First-principles data

1. ZnEt2 adsorbed on amorphous HfO2 with 6.7 F per nm², not dissociated, surface concentration 0.84E14 cm-2: r2SCAN+rVV10 (remark: one small patch, and a learned potential made the glass; the surface is metastable, as it has a lower form; a bond of the surface opens) shortest Zn(adsorbate)-Hf(surface) bond length 2.94 Å, shortest C(adsorbate)-Hf(surface) bond length 2.59 Å, shortest H(adsorbate)-Hf(surface) bond length 2.28 Å, largest change in Zn-C bond length on adsorption 0.067 Å